DFT results

Compound & Symmetry & Method & Enthalpy of formation [eV/atom] \\
\hline
Sr3La2I12 & P6/m & r2SCAN+rVV10 & -1.75 \\